ordered NaBr0.25Cl0.75 [Pm-3m, No. 221], +1.5% biaxial strain in the (001) plane by GGA-PBEsol → cell volume per atom 23.5 Å^3/atom